First-principles data

r2SCAN gives Sc4AuGa12 (Im-3m, #229) a N(EF) including spin-orbit coupling of 0.37 per eV per atom.
r2SCAN predicts that Ti4GaAlO2 (P-6m2, #187) has a CIELAB lightness L* of 79, a CIELAB a* of 0.00, a b* value of 4 and a C* of 4.
r2SCAN gives VCoSb (F-43m) a heat of formation of -0.2 eV per atom.
r2SCAN predicts that Rh3ZnIn2 (P4/mmm, #123) has a Rh 4d PDOS at EF (states/eV/Rh atom) of 0.35, a Zn 3d PDOS at EF (states/eV/Zn atom) of 0.010, an In 5s PDOS at EF (states/eV/In atom) of 0.012 and an In 5p PDOS at EF (states/eV/In atom) of 0.097.
r2SCAN gives BaPd2Zn (Pmmn) a free-carrier plasma frequency of 4.00 eV, a Fermi velocity vF (rms) of 6.46 ×10⁵ m/s, a product of resistivity and mean free path of 21.1 ×10⁻¹⁶ Ω m², a plasma frequency along the direction where it is lowest of 2.14 eV, a Drude plasma energy (maximum over directions) of 5.15 eV and a best-axis ρλ of 14.0 ×10⁻¹⁶ Ω m².
r2SCAN gives Hf4GaAlN2 (P-6m2, #187) a calculated bandgap of 0.0 eV.
r2SCAN predicts that MnCoSb (Fm-3m) has a mean atomic volume of 17 Å3/atom.
r2SCAN predicts that AgAu2Zn2 (P4/mbm) has an electronic density of states at the Fermi level N(EF) of 0.26 per eV per atom.